Formula	Space group	Case	Method	Remark	Result
Sc5InN6	C2/m	-	LDA	-	reciprocal of the direction-averaged inverse hole effective mass 0.525 m_e
monoclinic In2ScGa2AlN6	Cm	uniaxial strain ∥ [001]: +1%	LDA	-	reciprocal of the direction-averaged inverse hole effective mass 1.123 m_e
monoclinic Ga2Al2SnO8	C2/m	-	revPBE	-	reciprocal of the direction-averaged inverse hole effective mass 2.870 m_e
orthorhombic NaNbO3	Amm2	uniaxial strain ∥ [010]: -3%	WC	doubtful	reciprocal of the direction-averaged inverse hole effective mass 1.587 m_e
orthorhombic InGaAlN3	Imm2	-	PBE	-	reciprocal of the direction-averaged inverse hole effective mass 0.567 m_e
trigonal LaLuO3	P3m1	-	PBEsol	doubtful	reciprocal of the direction-averaged inverse hole effective mass 1.074 m_e
tetragonal Ba2ZrTiO6	I4mm	in the unit cell of Pb2ZrTiO6	PBE	doubtful	reciprocal of the direction-averaged inverse hole effective mass 1.268 m_e
tetragonal CaCl2	P4_2/mnm	-	WC	-	reciprocal of the direction-averaged inverse hole effective mass 2.079 m_e
tetragonal Hf2ZrO6	I4/mmm	under 4 GPa	r2SCAN	doubtful	reciprocal of the direction-averaged inverse hole effective mass 0.708 m_e
ZnGeN2	P21/c	+2% uniaxial strain along [100], other dimensions held	PBE	-	reciprocal of the direction-averaged inverse hole effective mass 0.542 m_e; strain-induced change in total energy 3.212 meV per atom; uniaxial stress σ (positive in tension) 4.313 GPa
monoclinic ScAlN2O8	C2	-	SCAN	doubtful	reciprocal of the direction-averaged inverse hole effective mass 4.787 m_e
tetragonal SrPbHf2O6	P4/mmm	-	PBE	doubtful	reciprocal of the direction-averaged inverse hole effective mass 1.555 m_e